Computed values

the (20-1) Sn<sub>5</sub>Co<sub>2</sub>La<sub>4</sub> surface (C2/m) was studied in r2SCAN, where its adsorption energy of whole NH3 in r2SCAN equals -0.89 eV. Within r²SCAN+rVV10, Ga2SiTe (P-3m1) is found to have a density of 4.69 g/cm³, an energy above competing phases of 134 meV/atom, a cohesive energy of 3.42 eV/atom and a states at Fermi level of 0.11 per eV per atom. Within r2SCAN, the (012) surface of CsCuS4 (P212121) (remark: perhaps lowered by a distortion) is found to have a surface energy of 0.23 J/m2. Na₂CoGeO₄ (Pc) was studied in r²SCAN+U, where its energy of the cheapest swap of two unlike atoms equals 0.92 eV. A neutral Pb vacancy (V<sub>Pb</sub>) in tetragonal lead titanate (P4mm) was studied in r2SCAN, where its change of the net moment by a vacancy equals 0.00 μB. dreyerite (bismuth vanadate) was studied in HSE06, of the electrons alone, at long wavelengths, where its birefringence equals 0.298 and its refractive index equals 2.226. As measured, BiVO4 (phase not stated) has a refractive index of 2.45 (single crystal, at 670 nm, mean refractive index). Within r2SCAN, Pd<sub>5</sub>Ba (P6/mmm) is found to have a shear modulus of 42 GPa and a Young's modulus of 112 GPa. Within r2SCAN, the (101) Ir<sub>5</sub>FeSc<sub>2</sub>B<sub>2</sub> surface (P4/mbm) is found to have a surface energy of 2.64 J/m2.